Computed values

tetragonal Ag1 Cs1 I6 Rb1 Sb1 in No. 99 was studied in PET-MAD-S 1.6 (machine-learned potential) (remark: doubtful: the cell and its end members may not have kept one structure), where its mixing enthalpy with respect to P4/mmm Cs2AgSbI6 and P4/mmm Rb2AgSbI6 equals -1.477 meV atom⁻¹.